formula; case; functional; remark; mass-weighted displacement ΔQ between the charge states (-2/-3) [amu^½ Å]; largest displacement of an atom between the charge states (-2/-3) [Å]
monoclinic HfO2; missing Hf atom (v(Hf)), net spin moment: 0 μB for charge -2, 1 μB for charge -3, metastable defect configuration for charge -3; HSE; one charge is never the lowest (negative U); 7.52; 1.10